Computed values

Task: estimate the transition-state theory on r²SCAN+rVV10 result for the reaction Ru(tmm)(CO)3 → Ru(tmm)(CO)2* + CO* (Ru(tmm)(CO)3 = tricarbonyl(trimethylenemethane)ruthenium) at a full inhibitor layer of trimethoxy(propyl)silane (bound by Si(nPr)(OMe)3 → SiC6H15O3* + ½ H2; 1.8 per nm²), less one molecule per cell, on clean (111) surface of platinum (1.67 nm² supercell, gas pressure 10 Pa) (remark: not checked against measurements; the product can fall back, so it assumes a further step that takes 1 s; with estimated vibrations).
Answer: log10 of the net rate per site in s⁻¹ at 150 °C, ignoring competing reactions 0.2, log10 of the net rate per site in s⁻¹ at 250 °C, ignoring competing reactions 0.4 and log10 of the net rate per site in s⁻¹ at 350 °C, ignoring competing reactions 0.6

Task: estimate the DFT (PBEsol) result for the Σ5 (310)[001] symmetric tilt coincidence-site-lattice boundary in CsCl-type NiAl with Zr occupying the Ni site (areal solute density 1/0.78 nm⁻²) (remark: not checked against measurements).
Answer: segregation energy at the most stable site, relative to a substitutional site in bulk NiAl (negative = favorable segregation) -2.46 eV

Task: estimate the optB88-vdW//rev-vdW-DF2 result for the reaction Ni(dmap)* + O* → Ni(CH3N(CH3)CH2C(CH3)O)* + OH* on Ni(111) (dmap: 1-dimethylamino-2-propoxide) (remark: the same calculation in rev-vdW-DF2 missed its lab check).
Answer: Ea relative to separately adsorbed reactants 1.20 eV

Task: estimate the DFT (PBEsol) result for monoclinic (P21/c) HfO2 with Ba on 3.12% of the cation sites and compensating vacancies on 1.56% of the O sites (clamped to the polar phase's (111) plane at +3% biaxial strain, in its own lowest orientation, one quasi-random Hf31BaO63 cell) (remark: not checked against measurements).
Answer: calculated electronic band gap (counting any defect levels) 3.93 eV

Task: estimate the hybrid DFT (HSE06) result for a Fe_Ga center in InGaZnO4 (indium gallium zinc oxide) (P2/m, #10) (Ga and Zn ordered in rows, charge 0, spin 5/2, about Cs symmetry, nucleus: O with 1 Fe at 1.97 Å and 3 In at 2.20 to 2.23 Å, 1.97 Å from the atom with the most spin).
Answer: net p-electron spin within the atom's projector augmented-wave sphere 0.098 electrons

Q: What does hybrid DFT (HSE06) give for Li on Y's site in cubic Y2O3 (Ia-3) (on the 8a site with 6 O neighbours at a mean 2.28 Å) (remark: a charge may not be stable; the host's gap may be too narrow)?
A: The (+3/+2) level relative to the valence band maximum is 0.18 eV and the (+3/+2) level's depth below the conduction band minimum is 5.48 eV.

Task: estimate the r²SCAN ΔSCF result for Sn_Si–C_i in diamond cubic elemental silicon (charge 0, atom: Sn with 4 Si at 2.55 to 2.67 Å, part of the defect) (remark: such values missed their lab check, which had only other elements; one k-point can split like atoms by about 0.3 eV).
Answer: Sn 3d core-level binding energy shift relative to substitutional Sn on the Si site in charge state 0 0.21 eV, Sn 3d initial-state CLS vs. Sn_Si (q = 0) 0.25 eV and final-state contribution to the Sn 3d core-level shift relative to Sn on the Si site in charge state 0 -0.04 eV

Q: What does DFT (r2SCAN) give for a B_Al center in wurtzite aluminium nitride (total spin moment of 1 μB in the +1 charge state and 0 μB in the 0 charge state) (remark: such values missed their lab check)?
A: The effective mode energy in charge state +1, one-dimensional +1/0 configuration coordinate is 48 meV, the Franck–Condon relaxation energy in charge state 0 after a vertical transition from charge state +1 is 1.37 eV, the Huang–Rhys factor in charge state 0, starting from the geometry of charge state +1 is 19, the effective mode energy in charge state 0, one-dimensional +1/0 configuration coordinate is 66 meV and the free-to-bound emission linewidth at 0 K (electron capture in charge state +1) is 0.47 eV.

Task: estimate the transition-state theory on optB88-vdW//r²SCAN+rVV10 result for pentanenitrile adsorbed on bare TiN(100) (1.16 nm² cell) (remark: not checked against measurements).
Answer: Arrhenius activation energy of molecular desorption at 250 °C 0.96 eV, log10 of the first-order rate constant for molecular desorption in s⁻¹ at 150 °C 6.1, log10 of the first-order rate constant for molecular desorption in s⁻¹ at 250 °C 8.3, log10 of the first-order rate constant for molecular desorption in s⁻¹ at 350 °C 9.8 and log10 of the first-order rate constant for molecular desorption in s⁻¹ at 450 °C 10.8

Task: estimate the r²SCAN+rVV10 result for HfI4 adsorbed on amorphous Si3N4 with 4.3 NH2 and 4.3 NH per nm² (coverage 0.86 per nm², intact) (remark: one small patch, and a learned potential made the glass; the surface is metastable, as it has a lower form; at best metastable, as a reacted form is lower in r2SCAN+rVV10).
Answer: total Bader charge summed over the adsorbate atoms, net of nuclear charge -0.09 e and adsorption-induced vacuum level shift 1.88 eV

Q: What does r²SCAN-D4//ωB97X-D3(BJ) give for the gas-phase electron-impact dissociative ionization e + CF3OCF=CF2 → CF3OCFCF⁺ + F + 2e (parent molecule: perfluoro(methyl vinyl ether)) (remark: a ground state's spin is unsure)?
A: The thermochemical threshold at 0 K is 14.53 eV.

Q: What does transition-state theory on RPBE//r²SCAN+rVV10 give for the reaction NH3(g) → NH2* + H* (dissociative adsorption) at the two atoms of one dimer (bare Ge and bare Ge) on clean Ge(001)-2×1 (2.56 nm² cell) (remark: r2SCAN+rVV10 missed its lab check on barriers)?
A: The log10 of the number of barrier crossings per second per free site from the gas at 1 Torr, 300 °C is -4.1, the log10 of the number of barrier crossings per second per free site from the gas at 1 Torr, 400 °C is -3.2, the log10 of the number of barrier crossings per second per free site from the gas at 1 Torr, 500 °C is -2.5, the log10 k_ads→TS (k in s⁻¹) at 300 °C is 1.3, the log10 k_ads→TS (k in s⁻¹) at 400 °C is 2.9 and the log10 k_ads→TS (k in s⁻¹) at 500 °C is 4.0.

Q: What does hybrid DFT (HSE06) give for a Ta_i center in zinc blende SiGe (alloy with ordered site occupancies, in the most stable geometry found along its diffusion pathway) (remark: not checked against measurements)?
A: The minimum principal component of the elastic dipole tensor for q = 0 (positive = expansive) is 4.0 eV, the middle principal value of the elastic dipole tensor Pij at q = 0 (positive = expands the crystal) is 4.0 eV and the largest principal value of the elastic dipole tensor in charge state 0 (positive for lattice expansion) is 6.4 eV.

Q: What does hybrid DFT (HSE06) give for Rh on Al's site in alpha-Al2O3 (R-3c) (net spin 1 μB at charge +1 and 0 μB at charge 0) (remark: such energies were too low in their lab check)?
A: The vertical emission energy for radiative capture of an electron by the defect in charge state +1 is 5.56 eV, the vertical electron photoionization energy of the defect in charge state 0 is 7.44 eV, the classical (Franck-Condon) emission energy for radiative hole capture at charge 0 is 0.67 eV and the vertical optical transition energy for hole ionization at q = +1 is 2.56 eV.

Task: estimate the DFT (r2SCAN) result for Si_Hf–O_i in HfZrO4 (hafnium zirconate) (Pc, #7) (polar orthorhombic phase, alternating Hf/Zr (001) layers, charge state +2, O site coordinated by 2 Hf (2.13–2.25 Å) and 2 Zr (2.13–2.26 Å)).
Answer: net atomic charge from Bader analysis for one O atom 4.6 Å from the center of the defect -1.33 e and net atomic charge from Bader analysis for one Zr atom 5.0 Å from the center of the defect 2.69 e

Q: What does DFT (PBEsol) give for carbon vacancies in 3C-carborundum (F-43m, #216) (charge state +2) (remark: from a small supercell, whose images affect the defect strongly; a lower structure may have been missed; this charge state may not be the stable one)?
A: The radial distance r from the vacancy site to each of the 4 nearest Si atoms is 2.00 Å.

Task: estimate the ωB97M-V//ωB97X-D3(BJ) result for the electron-attachment-induced cleavage of vapor-phase AsOF into neutral AsO and the atomic fluorine anion (remark: not checked against measurements).
Answer: thermochemical threshold at 0 K 1.51 eV

Task: estimate the PBEsol ΔSCF on r²SCAN+rVV10 geometries result for an O atom (in C3NiO3; bonded to C; O-C 1.17 Å; one of 2 alike) of the adsorbed product of the step Ni(CO)4 → Ni(CO)3* + CO* on pristine ruthenium (0001) substrate (surface coverage 0.99 nm⁻²) (remark: its lab check passed, but had no case like this; the product may have lower forms).
Answer: O 1s core-level binding energy relative to EF (calibrated against one experimental peak) 531.32 eV

Q: What does B2GP-PLYP-D3(BJ)//ωB97X-D3(BJ) give for the dissociation of gaseous FeF2(CO)2 into FeF2(CO) and CO (remark: not checked against measurements)?
A: The D_0 is 0.46 eV.

Q: What does HSE06 on r²SCAN+rVV10 geometries give for ZrO2:Y,F (antipolar Pbca, Y = 6.25% of cations, F = 3.12% of anions) (zero stress, one Zr30Y2O62F2 special quasirandom structure (SQS)) (remark: not checked against measurements)?
A: The energy relative to the polar o-phase (Pca2_1) is -5.0 meV per formula unit.

Q: What does scalar-relativistic LDA give for an isolated pair of neutral Ag and Hg atoms (lowest electronic state found, head-on collision, by centre-of-mass energy) (remark: not checked against measurements)?
A: The r_min(E = 1 eV) is 2.127 Å, the r_min(E = 3 eV) is 1.990 Å, the r_min(E = 10 eV) is 1.775 Å, the r_min(E = 30 eV) is 1.543 Å, the r_min(E = 100 eV) is 1.263 Å and the r_min(E = 300 eV) is 1.005 Å.

Q: What does ωB97M-V/SMD//B3LYP-D4 give for the aqueous cleavage of the Si-C bond of Si(OH)3-C≡CH (a cluster model of a low-k film, as made or after a plasma) by F⁻ (3 further explicit waters, etchant at 1 mol/L, associative path) (remark: this method missed its lab check; B3LYP-D4 and ωB97M-V disagree, so the saddle may be misplaced)?
A: The gas-phase electronic contribution to the activation free energy at 25 °C is -108.2 kJ mol⁻¹, the continuum solvation correction ΔΔG_solv to the free-energy barrier at 25 °C is 82.3 kJ mol⁻¹, the zero-point vibrational energy (ZPVE) contribution to the Gibbs energy of activation at 25 °C is 13.5 kJ mol⁻¹, the thermal enthalpy component of the free energy barrier at 25 °C is -4.5 kJ mol⁻¹ and the entropy correction (-TΔS) to the Gibbs activation energy at 25 °C is 64.2 kJ mol⁻¹.

Q: What does hybrid DFT (HSE06) give for TaB (tantalum monoboride) (Cmcm, #63) (crystal structure from r2SCAN, cell edges c, a, b in order of increasing length)?
A: The ballistic-limit conductance per cross-sectional area, current crossing the (111) plane is 0.490 ×10¹⁵ S/m².

Q: What does ωB97M-V/SMD//B3LYP-D4 give for the aqueous cleavage of the Si-O bond of SiF2-O in the ring SiF2O(SiH2O)2 (a cluster model of strained SiO2) by HF with H3O⁺ (associative mechanism, 3 additional explicit waters, preformed etchant complex at 1 mol/L) (remark: this method missed its lab check)?
A: The electronic energy of the product complex relative to the isolated reactants is -48.8 kJ mol⁻¹.

Task: estimate the ωB97M-V//ωB97X-D3(BJ) result for gas-phase cleavage of the parent ion WSF3⁺ into the fragment ion WSF2⁺ and atomic F (remark: not checked against measurements).
Answer: dissociation energy at 0 K 5.57 eV

Task: estimate the DFT (r2SCAN) result for a Ti_i center in diamond (carbon).
Answer: Bader charge of the Ti atom in charge state +2 1.50 e, Bader charge of the Ti atom in charge state +1 1.44 e, Bader charge of the Ti atom in charge state 0 1.41 e, Bader charge of the Ti atom in charge state -1 1.39 e and Bader charge of the Ti atom in charge state -2 1.36 e

Q: What does r²SCAN-D4//ωB97X-D3(BJ) give for the gas-phase protolysis SiCl4 + CH3CH(CH3)OH → SiCl3OCH(CH3)2 + HCl?
A: The ΔH_rxn at 298 K is -32.7 kJ mol⁻¹.

Q: What does DFT (r2SCAN) give for Ti on Ta's site at the coherent twin boundary on (112) in Ta (Im-3m) (after sliding sideways from the ideal structure)?
A: The Q_Bader(Ti), site nearest the fault plane is 1.05 e, the nearest-neighbour distance of Ti at the site closest to the fault plane is 2.801 Å, the Q_Bader(Ti), far from the fault is 1.05 e, the shortest interatomic distance to Ti at a site far from the fault is 2.868 Å and the relaxation volume Ω_rel in the bulk-like region distant from the fault is -1.0 Å3.

Q: What does rev-vdW-DF2 give for the sublimation 1/2 Ga2(NMe2)4(Me)2(s) → GaC5H15N2(g) (molecular solid, space group P21/c, 4 f.u. per primitive cell, ordered approximation to the disordered crystal) (remark: this method missed its lab check on differences between like compounds)?
A: The ΔZPE of sublimation is -5.2 kJ mol⁻¹.

Task: estimate the DFT (r2SCAN) result for A15 Nb3Te (relaxed using the r2SCAN functional).
Answer: average carrier speed at the Fermi level 5.51 ×10⁵ m/s

Q: What does transition-state theory on optB88-vdW//r²SCAN+rVV10 (no better than guessing on published processes) give for the initial uptake of tricarbonyl(trimethylenemethane)ruthenium after the inhibitor butylphosphonic acid (100 Pa; a layer with a one-molecule gap in each cell wherever it stays) on clean Ru(0001) versus NH2/NH3-terminated AlN(0001) (3:1 ratio, all topmost Al atoms capped) (precursor partial pressure 10 Pa) (remark: r2SCAN+rVV10 missed its lab check on sticking probabilities; first steps on ideal surfaces, not a film's selectivity; this approach missed its lab check on selectivity; uptake on AlN may be too low; uptake on Ru(0001) is rough)?
A: The log10 of the ratio of the uptake rate on Ru(0001) to that on AlN at 150 °C is -8.4 and the log10 of the ratio of the uptake rate on Ru(0001) to that on AlN at 250 °C is -7.1.

Q: What does harmonic transition-state theory on optB88-vdW//rev-vdW-DF2 give for *SiIN(C(CH3)(NCH3))(CH3) dissociation to *Me-amd + *SiI on the Si termination of IrSi(011) (unit cell with b < a < c) (Me-amd: N,N'-dimethylacetamidinate) (remark: the same calculation in rev-vdW-DF2 missed its lab check on barriers)?
A: The log10 kf(200 °C) in s⁻¹ is 6.1, the log10 kf(300 °C) in s⁻¹ is 7.3 and the log10 kf(400 °C) in s⁻¹ is 8.2.